First-principles data

TiPdSe4 in P2/m, No. 10 by r2SCAN+rVV10 -> d$_{NN}$(Pd–Se) 2.52 Å, d$_{NN}$(Ti–Se) 2.54 Å
Pr$_{3}$NiGa$_{10}$ in Pmmm by DFT-r2SCAN -> minimum Ga–Ga interatomic distance 2.42 Å, d$_{NN}$(Ni–Ga) 2.48 Å, d$_{NN}$(Pr–Ga) 3.18 Å
SrYAuSe$_{3}$ in Cmcm by r2SCAN+rVV10 -> d$_{NN}$(Au–Se) 2.58 Å, d$_{NN}$(Y–Se) 2.91 Å, d$_{NN}$(Sr–Se) 3.09 Å
AgPd$_{2}$(PO$_{4}$)$_{2}$ in Fddd by DFT-r2SCAN -> d$_{NN}$(P–O) 1.53 Å, d$_{NN}$(Pd–O) 2.00 Å, d$_{NN}$(Ag–O) 2.29 Å
BiPdSe in F$\bar{4}$3m by DFT-r2SCAN -> d$_{NN}$(Bi–Pd) 2.84 Å, d$_{NN}$(Pd–Se) 2.84 Å
RbCe$_{2}$Se$_{3}$ in P6$_{3}$/mmc by r2SCAN+rVV10 -> d$_{NN}$(Ce–Se) 2.97 Å, d$_{NN}$(Rb–Se) 3.42 Å
RbNaSc$_{2}$Cl$_{8}$ in R$\bar{3}$ by r2SCAN+rVV10 -> d$_{NN}$(Sc–Cl) 2.32 Å, d$_{NN}$(Na–Cl) 2.77 Å, d$_{NN}$(Rb–Cl) 3.57 Å
CaCe$_{2}$Te$_{4}$ in I$\bar{4}$2d by r2SCAN+rVV10 -> d$_{NN}$(Ca–Te) 3.18 Å, d$_{NN}$(Ce–Te) 3.21 Å
FeNi$_{3}$ in P$\bar{6}$m2 by DFT-r2SCAN -> minimum Fe–Fe interatomic distance 2.48 Å, minimum Ni–Ni interatomic distance 2.48 Å
Rb$_{4}$CuPu$_{3}$O$_{12}$ in P1 by r2SCAN+U -> d$_{NN}$(Cu–O) 1.80 Å, d$_{NN}$(Pu–O) 1.81 Å, d$_{NN}$(Rb–O) 2.90 Å
LaMg$_{3}$Ru in P2$_{1}$/m by DFT-r2SCAN -> d$_{NN}$(La–Ru) 2.39 Å, d$_{NN}$(Mg–Ru) 2.77 Å
Sc6Sn2As in P-62m by DFT-r2SCAN -> d$_{NN}$(Sc–As) 2.75 Å, d$_{NN}$(Sc–Sn) 2.94 Å
La$_{6}$Mg$_{23}$Se in Fm$\bar{3}$m by DFT-r2SCAN -> minimum Mg–Mg interatomic distance 2.99 Å, d$_{NN}$(La–Se) 3.05 Å
C$_{26}$H$_{28}$Cl$_{2}$CuN$_{4}$O$_{8}$ in P$\bar{1}$ by r2SCAN+rVV10 -> d$_{NN}$(H–O) 1.02 Å, d$_{NN}$(H–C) 1.08 Å, d$_{NN}$(C–O) 1.22 Å, d$_{NN}$(N–C) 1.33 Å, d$_{NN}$(Cu–O) 1.96 Å, d$_{NN}$(Cu–Cl) 2.28 Å
Ca$_{2}$PdAuAs$_{2}$ in P$\bar{6}$m2 by DFT-r2SCAN -> d$_{NN}$(Au–As) 2.48 Å, d$_{NN}$(Pd–As) 2.48 Å, d$_{NN}$(Ca–Pd) 3.17 Å
Ca$_{3}$Mg$_{2}$Ga$_{4}$ in C2/m by DFT-r2SCAN -> minimum Ga–Ga interatomic distance 2.59 Å, d$_{NN}$(Mg–Ga) 2.71 Å, d$_{NN}$(Ca–Ga) 3.09 Å